{"compound": "molybdenum", "space_group": "Im3̄m", "system": "ordered Mn-for-Mo substitution (1 per 16 Mo sites), neutral Mo₁₅Mn supercell, space group Pm-3m, uniaxial tension along [100], transverse stresses relaxed", "method": "DFT (r2SCAN)", "distance between the Mo-Mo neighbours that the load stretches most (at 0% tensile strain) [Å]": 3.154, "distance between the Mo-Mo neighbours that the load stretches most (at 1% tensile strain) [Å]": 3.189, "distance between the Mo-Mo neighbours that the load stretches most (at 2.5% tensile strain) [Å]": 3.241, "distance between the Mo-Mo neighbours that the load stretches most (at 5% tensile strain) [Å]": 3.327, "distance between the Mo-Mo neighbours that the load stretches most (at 7.5% tensile strain) [Å]": 3.414, "distance between the Mo-Mo neighbours that the load stretches most (at 10% tensile strain) [Å]": 3.500}